Computed values

Calculations on the aqueous half-reaction [Fe(OH)(H2O)5]²⁺ + H⁺ + e⁻ ⇌ [Fe(H2O)6]²⁺ with PBE0-D3(BJ)/SMD//B3LYP-D4 with 12 explicit outer waters (remark: the method's mean absolute error on like measurements is 0.19 V) yield a standard redox potential (vs. SHE) of 0.94 V.
Calculations on the aqueous half-reaction [Sn(C2O4)(OH)2(H2O)2] + 2 e⁻ ⇌ [Sn(C2O4)(OH)2]²⁻ + 2 H2O (ligand, in any protonation state: oxalate) with ωB97M-V/SMD//B3LYP-D4 with no outer waters and a literature proton hydration energy (remark: this method missed its lab check; the method's mean absolute error on like measurements is 0.49 V) yield a standard redox potential (vs. SHE) of -0.03 V.
Calculations on the aqueous half-reaction [Mn(OH)4(H2O)2]⁻ + H⁺ + e⁻ ⇌ [Mn(OH)3(H2O)2]⁻ + H2O with r2SCAN-D4/SMD//B3LYP-D4 with 12 explicit outer waters (remark: the method's mean absolute error on like measurements is 0.30 V) yield a standard redox potential (vs. SHE) of -0.06 V.
Calculations on the aqueous half-reaction [SnCl(H2O)5]³⁺ + 2 e⁻ ⇌ [SnCl(H2O)3]⁺ + 2 H2O with r2SCAN-D4/SMD//B3LYP-D4 with 12 explicit outer waters (remark: the method's mean absolute error on like measurements is 0.30 V) yield a standard redox potential (vs. SHE) of 0.24 V.
Calculations on the aqueous half-reaction [Co(NO3)(H2O)5]²⁺ + e⁻ ⇌ [Co(NO3)(H2O)5]⁺ (ligand, in any protonation state: nitrate) with PBE0-D3(BJ)/SMD//B3LYP-D4 with no outer waters and a literature proton hydration energy (remark: the same calculation in ωB97M-V/SMD missed its lab check; the method's mean absolute error on like measurements is 0.38 V) yield a standard redox potential (vs. SHE) of 2.68 V.
Calculations on the aqueous half-reaction [RuF(OH)4(H2O)]⁻ + H⁺ + e⁻ ⇌ [RuF(OH)3(H2O)2]⁻ with LC-ωPBE-D3(BJ)/SMD//B3LYP-D4 with no outer waters (remark: the same calculation in ωB97M-V/SMD missed its lab check; the method's mean absolute error on like measurements is 0.44 V) yield a standard redox potential (vs. SHE) of 0.38 V.
With PBE0-D3(BJ)/SMD//B3LYP-D4 with no outer waters and a literature proton hydration energy, we obtain for the aqueous half-reaction [RuF(OH)4(H2O)]⁻ + e⁻ ⇌ [RuF(OH)4(H2O)]²⁻ (remark: the same calculation in ωB97M-V/SMD missed its lab check; the method's mean absolute error on like measurements is 0.38 V) a standard redox potential (vs. SHE) of -0.71 V.
With ωB97M-V/SMD//B3LYP-D4 with 12 explicit outer waters, we obtain for the aqueous half-reaction [Cu(SO4)2(H2O)4]²⁻ + e⁻ ⇌ [Cu(SO4)2]³⁻ + 4 H2O (ligand, in any protonation state: sulfate) (remark: the method's mean absolute error on like measurements is 0.19 V) a standard redox potential (vs. SHE) of -0.13 V.